Computed values

| compound | symmetry | system | theory | remark | result |
|---|---|---|---|---|---|
| ScY3O6 | R-3, rhombohedral | substitutional chlorine on the oxygen site, 18f site at (0.03, 0.21, 0.4), most favorable growth conditions for the defect | r²SCAN with HSE06 band edges | - | charge-state +1 formation energy (E_F at the VB maximum) -3.27 eV; charge-state 0 formation energy (E_F at the VB maximum) 1.75 eV; charge-state -1 formation energy (E_F at the VB maximum) 7.70 eV |
| h-BN | P63/mmc | W on B's site | r²SCAN+rVV10 with HSE06 band edges | - | unpaired-electron count n_unp at a net charge of +2 1; unpaired-electron count n_unp at a net charge of +1 2; unpaired-electron count n_unp at a net charge of 0 1; unpaired-electron count n_unp at a net charge of -1 0.00; unpaired-electron count n_unp at a net charge of -2 1 |
| Al2SiTe | I-42d | F on Te's site, in the growth that favours it most | r²SCAN+rVV10 with HSE06 band edges | further charges may be stable | charge-state +1 formation energy (E_F at the VB maximum) 2.03 eV; charge-state 0 formation energy (E_F at the VB maximum) 3.11 eV; charge-state -1 formation energy (E_F at the VB maximum) 4.05 eV |
| Ru2Mg3Y4 | P2/m, monoclinic | (001) slab, Mg termination above Y | r2SCAN | - | outward displacement of the outermost Mg atoms relative to the slab centre -0.17 Å |
| InTb3S6 | Pnnm, orthorhombic | (010) slab, Tb termination above S and S, from the bulk band edges | r2SCAN | 4f levels left out | ionisation energy 5.11 eV |
| TaAlO4 | C2/m, monoclinic | tantalum self-interstitial, optimal growth conditions for forming the defect | r²SCAN with HSE06 band edges | - | charge-state -1 formation energy (E_F at the VB maximum) 9.63 eV |
| cubic perovskite KMnF3 | Pm-3m | (210) surface, ending in half a plane of KF over MnF2, from the bulk band edges | r²SCAN+U | - | ionisation energy 4.64 eV |
| PdLaSbO6 | P312, trigonal | antisite antimony on the palladium sublattice | DD-RSH-CAM | further charges may be stable | (+/0) CTL above the VBM 3.29 eV; (+/0) CTL below the CBM 1.59 eV |
| InAu2CuO6 | C2/c, monoclinic | - | r²SCAN+rVV10 | - | nearest-neighbour Cu–O distance 1.85 Å; nearest-neighbour Au–O distance 1.95 Å; nearest-neighbour In–O distance 2.18 Å |
| Pt6Si5 | P21/m | (10-1) surface, ending in Pt (out of PtSi) over PtSi, Si (out of PtSi) and PtSi | r2SCAN | - | tensile surface stress τ averaged over in-plane directions 2.4 N/m |
| K2Te | Fm-3m | Sr on K's site, in the growth that favours it most | r²SCAN+rVV10 with HSE06 band edges | - | formation energy for E_F in the middle of the band gap -0.61 eV |
| InBiS3 | P21/m, monoclinic | (100) slab, S termination above InS, from the bulk band edges | r²SCAN+rVV10 | - | ionisation energy 6.26 eV |